Simulation summary

formula; case; method; remark; result
amorphous InGaZnO_x (In/Ga/Zn molar ratio 10/1/1); "O atom (bonded to 3 In; 3.34 Å from the defect) at interstitial H (charge -1; as a hydroxyl; nearest metals In at 2.6 Å, Zn at 2.6 Å, In at 2.7 Å, In at 2.8 Å and Zn at 2.9 Å)"; HSE06 on r2SCAN geometries; "such values missed their lab check; a learned potential made the glass; it may ionize in a larger cell; metals trap two of the electrons, and in HSE06 such forms are almost never as stable as charge +1"; C_Q (e²qQ/h) of ¹⁷O 4.54 MHz
amorphous InGaZnO_x (In/Ga/Zn molar ratio 4/2/3); "O atom (bonded to 3 In and 1 Ga; 3.06 Å from the defect) at interstitial H (charge -1; as a hydroxyl; nearest metals Ga at 2.4 Å, Zn at 2.5 Å, Ga at 2.8 Å, Ga at 2.9 Å and In at 3.0 Å)"; HSE06 on r2SCAN geometries; "such values missed their lab check; a learned potential made the glass; it may ionize in a larger cell; metals trap two of the electrons, and in HSE06 such forms are almost never as stable as charge +1; includes a lasting rearrangement of the glass"; C_Q (e²qQ/h) of ¹⁷O -2.33 MHz
amorphous InGaZnO_x (In/Ga/Zn molar ratio 4/1/1); "O atom (bonded to 3 In and 1 Zn; 2.88 Å from the defect) at an O vacancy (charge 0; the missing O was bonded to 2 In and 1 Ga; nearest metals In at 1.6 Å, In at 1.8 Å, Ga at 2.8 Å, In at 3.2 Å and In at 3.9 Å)"; LAK on r2SCAN geometries; "such values missed their lab check; a learned potential made the glass; includes a lasting rearrangement of the glass"; C_Q (e²qQ/h) of ¹⁷O 2.80 MHz
amorphous InGaZnO_x (In/Ga/Zn molar ratio 2/1/1); "O atom (neighbours Ga at 1.84 Å (which has 4 O), Zn at 2.19 Å (4 O), In at 2.26 Å (5 O), In at 2.35 Å (5 O); 2.91 Å from the defect) at an O vacancy (charge 0; the missing O was bonded to 2 In, 1 Ga and 1 Zn; nearest metals Ga at 1.7 Å, In at 2.0 Å, In at 2.2 Å, Zn at 2.2 Å and Zn at 3.1 Å)"; r²SCAN; "such values missed their lab check; a learned potential made the glass; it may ionize in a larger cell"; "C_Q (e²qQ/h) of ¹⁷O 3.84 MHz; asymmetry η_Q of the quadrupole coupling tensor 0.77"
amorphous InGaZnO_x (In/Ga/Zn molar ratio 5/1/6); "O atom (bonded to 4 In; 3.41 Å from the defect) at an O vacancy (charge 0; the missing O was bonded to 3 In and 1 Zn; nearest metals In at 1.5 Å, Zn at 1.8 Å, In at 2.3 Å, In at 2.9 Å and Zn at 3.3 Å)"; r²SCAN; "such values missed their lab check; a learned potential made the glass"; "C_Q (e²qQ/h) of ¹⁷O -1.58 MHz; asymmetry η_Q of the quadrupole coupling tensor 0.87"
amorphous In-Ga oxide (In:Ga = 2:1); "O atom (bonded to 4 In; 2.66 Å from the defect) at interstitial H (charge -1; as a hydroxyl; nearest metals In at 2.4 Å, In at 2.6 Å, In at 2.7 Å, In at 2.8 Å and Ga at 3.1 Å)"; LAK on r2SCAN geometries; "such values missed their lab check; a learned potential made the glass; metals trap two of the electrons, and in HSE06 such forms are almost never as stable as charge +1; the sign means little, as η is near 1"; C_Q (e²qQ/h) of ¹⁷O -2.53 MHz
amorphous InGaZnO_x (In/Ga/Zn molar ratio 3/1/1); O atom (bonded to 2 In and 1 Ga at 1.83 to 2.12 Å), defect-free, quenched sample 2; r2SCAN with semicore states; "such values missed their lab check; a learned potential made the glass"; C_Q (e²qQ/h) of ¹⁷O 5.75 MHz
low-density a-InGaZnO4 model with ρ = 5.53 g·cm⁻³; "O atom (bonded to 1 In and 2 Ga; 3.44 Å from the defect) at an O vacancy holding one H (charge +1; as H on metal; the missing O was bonded to 1 Ga and 2 Zn; nearest metals Ga at 1.7 Å, Zn at 2.0 Å, Ga at 3.0 Å, Zn at 3.1 Å and Ga at 3.7 Å)"; r²SCAN; "such values missed their lab check; a learned potential made the glass"; "C_Q (e²qQ/h) of ¹⁷O 5.51 MHz; asymmetry η_Q of the quadrupole coupling tensor 0.14"
amorphous InGaZnO_x (In/Ga/Zn molar ratio 1/2/1); "O atom (bonded to 2 Ga and 1 Zn; 2.83 Å from the defect) at an O vacancy (charge +2; the missing O was bonded to 1 In, 2 Ga and 1 Zn; nearest metals Ga at 2.4 Å, Zn at 2.5 Å, In at 2.5 Å, Ga at 2.8 Å and Ga at 3.6 Å)"; LAK on r2SCAN geometries; "such values missed their lab check; a learned potential made the glass"; C_Q (e²qQ/h) of ¹⁷O 5.11 MHz
amorphous Ga-Zn oxide (Ga:Zn = 5:1); O atom (bonded to 3 Ga and 1 Zn at 1.95 to 2.25 Å), defect-free, quenched sample 1; r²SCAN; "such values missed their lab check; a learned potential made the glass; the sign means little, as η is near 1"; "C_Q (e²qQ/h) of ¹⁷O -2.72 MHz; asymmetry η_Q of the quadrupole coupling tensor 0.92"
In2O3 in the amorphous state; O atom (bonded to 3 In at 2.10 to 2.14 Å), defect-free, quenched sample 2; HSE06 on r2SCAN geometries; "such values missed their lab check; a learned potential made the glass"; C_Q (e²qQ/h) of ¹⁷O 5.27 MHz
amorphous indium-gallium oxide (1:1 In:Ga); "O atom (bonded to 3 In and 1 Ga; to 2 In and 1 Ga without the defect; 2.98 Å from the defect) at an O vacancy holding two H (charge 0; as two H on metals; the missing O was bonded to 1 In and 2 Ga; nearest metals Ga at 1.9 Å, Ga at 2.0 Å, In at 2.2 Å, In at 3.2 Å and Ga at 3.2 Å)"; LAK on r2SCAN geometries; "such values missed their lab check; a learned potential made the glass"; C_Q (e²qQ/h) of ¹⁷O 2.26 MHz
amorphous InGaZnO_x (In/Ga/Zn molar ratio 5/1/3); "O atom (bonded to 2 In, 1 Ga and 1 Zn; 3.12 Å from the defect) at an O vacancy (charge 0; the missing O was bonded to 2 In and 2 Zn; nearest metals Zn at 1.7 Å, Zn at 1.8 Å, In at 2.4 Å, In at 2.7 Å and Zn at 2.7 Å)"; HSE06 on r2SCAN geometries; "such values missed their lab check; a learned potential made the glass"; C_Q (e²qQ/h) of ¹⁷O -3.70 MHz
amorphous InGaZnO_x (In/Ga/Zn molar ratio 3/1/2); "O atom (bonded to 3 In and 1 Zn; 2.97 Å from the defect) at an O vacancy holding one H (charge +1; as H on metal; the missing O was bonded to 3 In and 1 Zn; nearest metals Zn at 1.8 Å, In at 2.1 Å, In at 2.5 Å, In at 2.6 Å and Zn at 3.6 Å)"; LAK on r2SCAN geometries; "such values missed their lab check; a learned potential made the glass"; C_Q (e²qQ/h) of ¹⁷O 1.62 MHz
amorphous InGaZnO_x (In/Ga/Zn molar ratio 1/3/2); O atom (bonded to 2 In and 1 Ga at 1.80 to 2.08 Å), defect-free, quenched sample 5; r²SCAN; "such values missed their lab check; a learned potential made the glass"; "C_Q (e²qQ/h) of ¹⁷O 5.38 MHz; asymmetry η_Q of the quadrupole coupling tensor 0.56"
amorphous In-Zn oxide (In:Zn = 1:2); "O atom (of a hydroxyl; neighbours Zn at 2.05 Å (which has 4 O), Zn at 2.23 Å (4 O), In at 2.29 Å (6 O), Zn at 2.44 Å (5 O); H at 0.972 Å; 0.97 Å from the defect) at interstitial H (charge +1; as a hydroxyl; nearest metals Zn at 2.4 Å, Zn at 2.6 Å, Zn at 2.6 Å, In at 2.7 Å and Zn at 2.8 Å)"; LAK on r2SCAN geometries; "such values missed their lab check; a learned potential made the glass"; "C_Q (e²qQ/h) of ¹⁷O -6.52 MHz; asymmetry η_Q of the quadrupole coupling tensor 0.24"
amorphous InGaZnO_x (In/Ga/Zn molar ratio 1/1/2); "O atom (bonded to 2 In and 2 Zn; 2.59 Å from the defect) at an O vacancy holding two H (charge 0; as two H on metals; the missing O was bonded to 3 In and 1 Zn; nearest metals In at 2.1 Å, Zn at 2.3 Å, In at 2.5 Å, In at 2.6 Å and Zn at 3.4 Å)"; r²SCAN; "such values missed their lab check; a learned potential made the glass; includes a lasting rearrangement of the glass"; "C_Q (e²qQ/h) of ¹⁷O 1.55 MHz; asymmetry η_Q of the quadrupole coupling tensor 0.48"
amorphous InGaZnO_x (In/Ga/Zn molar ratio 2/3/1); "O atom (bonded to 3 In and 1 Ga; 3.12 Å from the defect) at interstitial H (charge +1; as a hydroxyl; nearest metals In at 2.7 Å, In at 2.8 Å, In at 2.9 Å, In at 2.9 Å and In at 3.0 Å)"; r²SCAN; "such values missed their lab check; a learned potential made the glass"; "C_Q (e²qQ/h) of ¹⁷O 2.50 MHz; asymmetry η_Q of the quadrupole coupling tensor 0.79"
amorphous gallium-zinc oxide (2:1 Ga:Zn); "O atom (bonded to 2 Ga and 1 Zn; 3.06 Å from the defect) at an O vacancy (charge 0; the missing O was bonded to 3 Ga; nearest metals Ga at 1.6 Å, Ga at 1.7 Å, Ga at 2.4 Å, Ga at 2.8 Å and Zn at 3.1 Å)"; HSE06 on r2SCAN geometries; "such values missed their lab check; a learned potential made the glass; includes a lasting rearrangement of the glass; the sign means little, as η is near 1"; C_Q (e²qQ/h) of ¹⁷O 4.62 MHz
amorphous Ga-Zn oxide (Ga:Zn = 1:5); O atom (bonded to 1 Ga and 3 Zn at 1.91 to 2.08 Å), defect-free, quenched sample 1; r²SCAN; "such values missed their lab check; a learned potential made the glass"; "C_Q (e²qQ/h) of ¹⁷O 2.07 MHz; asymmetry η_Q of the quadrupole coupling tensor 0.78"
amorphous InGaZnO_x (In/Ga/Zn molar ratio 1/3/6); "O atom (bonded to 1 Ga and 2 Zn; to 1 Ga and 3 Zn without the defect; 3.70 Å from the defect) at an O vacancy holding two H (charge +2; as one H on metal and a hydroxyl; the missing O was bonded to 1 In, 1 Ga and 1 Zn; nearest metals Ga at 2.1 Å, Zn at 2.5 Å, In at 2.7 Å, Zn at 3.3 Å and Ga at 3.5 Å)"; LAK on r2SCAN geometries; "such values missed their lab check; a learned potential made the glass"; C_Q (e²qQ/h) of ¹⁷O 3.99 MHz
amorphous InGaZnO_x (In/Ga/Zn molar ratio 1/1/4); "O atom (bonded to 1 In, 1 Ga and 1 Zn; 3.44 Å from the defect) at an O vacancy holding one H (charge +1; as H on metal; the missing O was bonded to 1 Ga and 3 Zn; nearest metals Ga at 1.7 Å, Zn at 1.9 Å, Zn at 2.5 Å, Zn at 2.6 Å and Zn at 3.2 Å)"; LAK on r2SCAN geometries; "such values missed their lab check; a learned potential made the glass; includes a lasting rearrangement of the glass; the sign means little, as η is near 1"; C_Q (e²qQ/h) of ¹⁷O 4.12 MHz
amorphous indium-zinc oxide (1:1 In:Zn); "O atom (bonded to 3 In and 1 Zn; 2.76 Å from the defect) at an O vacancy holding two H (charge +2; as one H on metal and a hydroxyl; the missing O was bonded to 4 In; nearest metals In at 2.0 Å, In at 2.1 Å, In at 2.4 Å, In at 2.6 Å and In at 3.5 Å)"; HSE06 on r2SCAN geometries; "such values missed their lab check; a learned potential made the glass"; C_Q (e²qQ/h) of ¹⁷O 1.87 MHz
amorphous indium-gallium oxide (1:2 In:Ga); "O atom (bonded to 1 In and 2 Ga; to 2 In and 2 Ga without the defect; 3.92 Å from the defect) at an O vacancy (charge +2; the missing O was bonded to 1 In and 2 Ga; nearest metals Ga at 1.7 Å, Ga at 1.9 Å, In at 2.2 Å, In at 3.2 Å and Ga at 3.5 Å)"; r²SCAN; "such values missed their lab check; a learned potential made the glass"; "C_Q (e²qQ/h) of ¹⁷O 4.65 MHz; asymmetry η_Q of the quadrupole coupling tensor 0.67"